{"compound": "TiVS2", "space_group": "P-6m2", "method": "r²SCAN", "bulk elastic modulus [GPa]": 106}
{"compound": "Pb2CoWO6", "space_group": "R3, No. 146", "method": "PBE", "maximum local magnetic moment [Bohr magnetons]": 2.48, "magnetic polarization J [T]": 0.00}